MoNb₆N₇ (#166)
functional: PBEsol
E_form: -1.07 eV atom⁻¹

AlB₅As₆ (#189)
functional: PBE+D3(BJ)
E_form: 0.48 eV atom⁻¹

MoSiC₂ (#156), P3m1 order with 38% unlike pairs
functional: revPBE
remark: doubtful: it includes the strain energy of another functional's geometry
E_form: 0.20 eV atom⁻¹

NbPt₂Ta₃ (#26)
functional: PET-OMat-S (machine-learned potential)
E_form: -0.33 eV atom⁻¹

SnNb₂CGe₂ (#119)
functional: PET-OMAD-S (machine-learned potential)
E_form: 0.23 eV atom⁻¹

PtNi3SiGe3 (Pm)
functional: PBEsol
remark: doubtful: it includes the strain energy of another functional's geometry
E_form: -0.44 eV atom⁻¹

Co2AgCu (R3m)
functional: SevenNet-0 (machine-learned potential)
E_form: 0.18 eV atom⁻¹

Sr₂MgReS₆ (#225)
functional: MACE-MPA-0 (machine-learned potential)
E_form: -0.97 eV atom⁻¹